r2SCAN meta-GGA predicts that PtPdCo₂ in P4/nmm, tetragonal has an average volume per atom of 13 Å^3/atom.
r2SCAN meta-GGA gives Ga₃Ir₄NiLa₂ in P4̄m2, tetragonal an average volume per atom of 18 Å^3/atom.